Ba8Sb5I [I-4] | r2SCAN+rVV10 | shear modulus: 18 GPa | Young's modulus: 45 GPa
FeCo4Al3 [Im-3m] | r2SCAN | shear modulus: 96 GPa | Young's modulus: 249 GPa
Cu2NiSi [I-4m2] | r2SCAN | shear modulus: 51 GPa | Young's modulus: 141 GPa
CaMg4O5 [I4/m] | r2SCAN | shear modulus: 114 GPa | Young's modulus: 273 GPa
Co3Ru3In2Al4 [P4/mmm] | r2SCAN | shear modulus: 102 GPa | Young's modulus: 257 GPa
HgAsP [R3m] | r2SCAN+rVV10 | shear modulus: 15 GPa | Young's modulus: 39 GPa
KNi10Ge5 [P4/m] | r2SCAN | shear modulus: 38 GPa | Young's modulus: 95 GPa
ordered Hf0.5Ti2.5N2 [C2/m] | r2SCAN | shear modulus: 125 GPa | Young's modulus: 313 GPa
CsPt8Si8 [P-1] | r2SCAN | shear modulus: 58 GPa | Young's modulus: 151 GPa
NiAg27In4 [Pm-3m] | r2SCAN | shear modulus: 29 GPa | Young's modulus: 80 GPa
ordered Mg0.25Cd0.25Zn0.5Se [R3m] | r2SCAN+rVV10 | shear modulus: 21 GPa | Young's modulus: 56 GPa
LaYCdSe4 [Imma] | r2SCAN+rVV10 | shear modulus: 17 GPa | Young's modulus: 46 GPa
Cu2SiSe2S [Cmc21] | r2SCAN+rVV10 | shear modulus: 34 GPa | Young's modulus: 90 GPa
LuBiMg2O6 [R3] | r2SCAN | shear modulus: 69 GPa | Young's modulus: 176 GPa
perovskite Ti3AlN | r2SCAN | shear modulus: 28 GPa | Young's modulus: 81 GPa
CsSr3Nb4O13 [P4/mmm] | r2SCAN | shear modulus: 56 GPa | Young's modulus: 142 GPa
Sn3Se4 [R-3m] | r2SCAN+rVV10 | shear modulus: 14 GPa | Young's modulus: 37 GPa
CsNa2As [Pmmn] | r2SCAN+rVV10 | shear modulus: 8 GPa | Young's modulus: 20 GPa
bismuth antimonide [R3m] | r2SCAN+rVV10 | shear modulus: 22 GPa | Young's modulus: 56 GPa
LiGdHg22Cd8S32 [P-42m] | r2SCAN+rVV10 | shear modulus: 13 GPa | Young's modulus: 36 GPa
Fe20Ga3B6 [Fm-3m] | r2SCAN | shear modulus: 81 GPa | Young's modulus: 210 GPa
NaSr6O6F [R-3] | PBEsol | shear modulus: 48 GPa | Young's modulus: 119 GPa
KY4Ge5 [Cmcm] | PBEsol | shear modulus: 36 GPa | Young's modulus: 86 GPa
In6RuSi2O8 [Fm-3m] | r2SCAN | shear modulus: 42 GPa | Young's modulus: 112 GPa